Calculations on MgTiO3 (space group I4/mcm) with r2SCAN yield an electron effective mass of 0.84 m_e.
With PBE, we obtain for TaSbO5 (space group I4mm) an electron effective mass of 0.95 m_e.
With optB88-vdW, we obtain for AgCuBr2 (space group P3m1) (+1.5% biaxial strain in the (0001) plane, other dimensions held) an electron effective mass of 0.18 m_e.
With PBEsol+D3(BJ), we obtain for cubic antiperovskite Na3OCl (-2% biaxial strain parallel to (111)) an electron effective mass of 0.35 m_e.
Calculations on half-Heusler LiCdP (space group F-43m) with PBEsol yield an electron effective mass of 0.07 m_e.
With r2SCAN, we obtain for ScGaMgO4 (space group R3m) an electron effective mass of 0.44 m_e.
With PBEsol, we obtain for La2Ti2O7 (space group Cmc2_1) (+1.2% shear deformation between [010] and [100]) an electron effective mass of 1.40 m_e.
Calculations on InScN2 (space group P3m1) with PW91 yield an electron effective mass of 0.22 m_e.
With PBE, we obtain for Na3VAs2Cl2 (space group Fmm2) (at the lattice parameters of Na3VP2Cl2) (remark: doubtful) an electron effective mass of 3.64 m_e.
Calculations on Li2NbBiO6 (space group R3) (+4.5% biaxial strain in the (0001) plane, other dimensions held) with optB88-vdW (remark: doubtful) yield an electron effective mass of 0.70 m_e.
Calculations on MgZn4O5 (space group R3m) with LDA yield an electron effective mass of 0.17 m_e.
Calculations on In8TeSSe6 (space group Cm) (+1.6% biaxial strain parallel to (100)) with r2SCAN yield an electron effective mass of 0.11 m_e.
With PBEsol, we obtain for CsRbCl2 (space group P-3m1) an electron effective mass of 0.41 m_e.
With GLLB-SC, we obtain for Mo4S6SeTe (space group Pm) (remark: doubtful) an electron effective mass of 0.64 m_e.
Calculations on Pb2ZrSiO6 (space group Amm2) with PBE yield an electron effective mass of 0.33 m_e.
With PBE, we obtain for Sc3Y2GaN6 (space group R3) an electron effective mass of 0.65 m_e.
Calculations on In3Ga3AlP7 (space group R3m) with PBE+D3(BJ) yield an electron effective mass of 0.08 m_e.
With PBE, we obtain for SnGeSeS3 (space group P1) (-1% uniaxial strain along [001]) an electron effective mass of 0.32 m_e.
With r2SCAN+rVV10, we obtain for Sn2ZrSiO6 (space group Amm2) an electron effective mass of 0.34 m_e.
Calculations on a sheet of Mo2S3Se with GFN1-xTB (tight binding) yield an electron effective mass of 0.55 m_e.
Calculations on Li2CuTeS3I (space group Cm) with PBEsol yield an electron effective mass of 0.37 m_e.
Calculations on Al4As3Sb (space group R3m) (+2.4% biaxial strain parallel to (10-10)) with PBE (remark: doubtful) yield an electron effective mass of 0.34 m_e.
With RPBE+D3, we obtain for zinc-blende CdS (space group F-43m) (+1.5% biaxial strain parallel to (111)) an electron effective mass of 0.13 m_e. When unstrained CdS (wurtzite, P63mc) is measured, the electron mass is 0.208 m_e.
Calculations on ZrGeO4 (space group P-42_1m) with r2SCAN yield an electron effective mass of 0.81 m_e.
With rev-vdW-DF2, we obtain for AlN (space group P6_3/mmc) an electron effective mass of 0.30 m_e.
Calculations on PbAl2TiO6 (space group I-42m) with PBE yield an electron effective mass of 1.44 m_e.
Calculations on a sheet of SnS with PBEsol (remark: doubtful) yield an electron effective mass of 0.14 m_e.
With vdW-DF-cx, we obtain for HfSi5N8 (space group Pm) (remark: doubtful) an electron effective mass of 0.99 m_e.
With PBE+D3(BJ), we obtain for HgZnS2 (space group P6_3mc) ([1-100] axis strained uniaxially by +2.25%) an electron effective mass of 0.08 m_e.
Calculations on BaSnO2 (space group Cmc2_1) with LAK yield an electron effective mass of 0.72 m_e.
Calculations on cubic ZrO2 (space group Fm-3m) with RPBE yield an electron effective mass of 0.81 m_e.
With r2SCAN, we obtain for In2O3 (space group Pbcn) ([001] axis strained uniaxially by -3.6%) an electron effective mass of 0.18 m_e. Measurements on unstrained In2O3 (Ia-3) find an electron mass of 0.3 m_e (crystalline).